First-principles data

Crystal, System, Theory, Remark, Activation energy offset from tantalum self-diffusion by vacancy hopping (migration energy difference minus vacancy binding energy) [eV]
Ge_Ta in a-TaB2, averaged over sites, PBEsol on r²SCAN geometries, not checked against measurements; a learned potential made the glass; some hops end in hardly any well; only 2 sites gave a value; sites were chosen for an easy hop of the host's atom, -2.22